DFT results

| compound | case | theory | remark | result |
|---|---|---|---|---|
| the reaction Ru(EtCp)2* → Ru(EtCp)* + (EtCp)* on Ru(10-15) precovered with 11.8 H per nm² | 1.69 nm² cell | RPBE//rev-vdW-DF2 | an adsorbate's ring lies on the surface, and has nearly left its metal; an adsorbed state may be short-lived; the reactant is unbound in this method, so this means little | forward barrier Ea,fwd, referenced to the adsorbed reactant 0.53 eV |
| reaction Rh(CH2CHCHCH2)(Cp)* → Rh(CH2CHCHCH2)* + (Cp)* on Rh(111) precovered with 5.7 NH per nm² | 1.57 nm² cell | rev-vdW-DF2 | this method missed its lab check on clean surfaces' barriers; an adsorbate's ring lies on the surface, and has nearly left its metal; an adsorbed state may be short-lived | forward barrier Ea,fwd, referenced to the adsorbed reactant 0.08 eV |
| IrF6(ads) → IrF5(ads) + F(ads) on Ir(111) at a C2H5 precoverage of 4.8 nm⁻² | 1.03 nm² cell | RPBE//rev-vdW-DF2 | - | forward barrier Ea,fwd, referenced to the adsorbed reactant 0.90 eV; TS energy vs. gas-phase reactant 0.80 eV; ETS(covered) − ETS(clean), both relative to the gas phase 1.54 eV |
| the reaction Mo((CH3)3CN)2(N(CH3)2)2* → Mo((CH3)3CN)(N(CH3)2)2* + (CH3)3CN* on Mo(321) precovered with 7.8 H per nm² | 1.67 nm² cell | optB88-vdW//rev-vdW-DF2 | the same calculation in rev-vdW-DF2 missed its lab check on clean surfaces' barriers | forward barrier Ea,fwd, referenced to the adsorbed reactant 0.18 eV; TS energy vs. gas-phase reactant -3.89 eV |